According to PET-OMat-S+D3(BJ) (machine-learned potential), a 2D slab of ordered WSe₁.₅S₀.₅ [Cm] (1 layer) has a heat of formation of -0.6 eV atom⁻¹. According to HSEsol, the B-ditantalum pentoxide(0 0 1) surface (8.1 Å film) has an electron affinity (EA) of 5.1 eV. Experiment gives Ta2O5 (phase not stated) an electron affinity of 3.2 eV. At the PET-OMat-S (machine-learned potential) level, Cu₇AgCd₄ [Amm2] shows a compression modulus of 92 GPa. At the DFT (PBE) level, the Hg₃Zn₂Se₂Te₃(112̄0) surface [R3m] (8.9 Å film) shows a calculated bandgap of 0.9 eV. According to SevenNet-l3i5 (machine-learned potential), a Vac_O[0] center in caustic soda [Pbcm] (24-atom cell, from the pure elements) has a defect formation enthalpy ΔHf of 3.9 eV. At the DFT (PBEsol) level, Ni3Pd5Ag2Cu2In4 [Cm] shows an average DOS within approximately ±0.4 eV of the Fermi level of 0.484 states/eV per atom and a mixing enthalpy with respect to Pm Ni₄AgCuIn₂ and Pm Pd₄AgCuIn₂ of 11.79 meV/atom. According to DFT (PBEsol), the (10-10) surface of 2H-SiC [P63mc] (8.0 Å film, hydrogen-capped) has an IP of 5.0 eV. According to DFT (PBE), the NiFe(101̄0) surface [R3̄m] (5.8 Å film) has a surface formation energy of 2.2 J/m^2. According to DFT (PBE), the (11-20) surface of HgCd [R-3m] (3.5 Å film) has an electron work function of 3.8 eV. At the HSE06 hybrid DFT level, the (010) surface of Na2CoGaO4 [C2/m] (5.9 Å film) shows an electron affinity (EA) of 2.4 eV. At the DFT-LDA level, Sc₂TaNbO₈ [C2] shows a heat of formation of -3.7 eV atom⁻¹. According to r2SCAN meta-GGA, the GeZrO₄(1 0 0) surface [Cmmm] (9.8 Å film) has an IP of 7.9 eV. According to DFT (PBE), a Sᵢ[0] center in Mg₈S₄Se₃Te [P3m1] (48-atom cell, from the pure elements) has a defect formation enthalpy ΔHf of 0.9 eV. According to DFT (PBEsol), the chromium(III) tantalate(1 1 0) surface [I4₁md] (9.3 Å film) has an electron affinity (EA) of 5.2 eV. According to AM05, B3 zinc monoxide (remark: doubtful: it includes the strain energy of another functional's geometry) has a heat of formation of -1.4 eV atom⁻¹. In the lab, ZnO (P63mc) shows a formation enthalpy of -83.17 kcal/mol, or -1.803 eV/atom (powder, 298 K, inactive, BET 0.5 m2/g). At the r2SCAN meta-GGA level, the (010) surface of α-PbF2 [Pnma] (5.8 Å film) shows an IP of 6.4 eV. At the HSE06@PBE level, the GaBP₂(112̄0) surface [P3m1] (8.8 Å film) shows an IP of 5.3 eV. According to DFT (PBEsol), manganese bismuthide [P6₃/mmc] has a net spin moment of 1.7 μ_B/atom. In the lab, it shows a saturation moment per atom of 1.92 μB (NiAs type, low-temperature phase). At the rVV10 level, 3R-moly disulfide [R3m] shows a lattice parameter a of 3.217 angstrom, a lattice constant c of 18.48 angstrom, a D_calc of 4.813 g/cc, an avg. NN distance rNN of 2.435 angstrom and an average interlayer spacing of 6.160 angstrom. In the lab, it shows a = 3.16, c = 18.45 Å (rhombohedral) and a density of 5.0098 g/cm³ (3R, single crystal). At the DFT-LDA level, the ordered Ge₀.₅Si₀.₅O₂(0 1 0) surface [Cmmm] (6.1 Å film) (remark: doubtful: it includes the strain energy of another functional's geometry) shows a surface formation energy of 1.3 J/m^2. According to WC, Fe₂PtNi [Pmmm] has a net spin moment of 1.7 μ_B/atom. At the DFT-LDA level, the Ta₂VC₃(1 1 0) surface [I4/mmm] (4.4 Å film) (remark: doubtful: it includes the strain energy of another functional's geometry) shows a surface formation energy of 2.2 J/m^2. At the RPBE level, the VPtSi(1 1 0) surface [F4̄3m] (6.2 Å film) (remark: doubtful) shows a net spin moment of 0.3 μ_B/atom. According to PET-OMat-S (machine-learned potential), wurtzite gallium(III) antimonide has a volume per atom of 30 Å³ per atom.